{"formula": "Mn2SrO3", "sg": "Immm", "xc": "r²SCAN+U, Reuss's bound at 300 K", "Reuss-averaged bulk modulus at 300 K from r2SCAN with a Hubbard U correction [GPa]": 107.0}
{"formula": "TiMgTeO6", "sg": "P4_2nm", "xc": "r²SCAN+U, Reuss's bound at 300 K", "Reuss-averaged bulk modulus at 300 K from r2SCAN with a Hubbard U correction [GPa]": 175.3}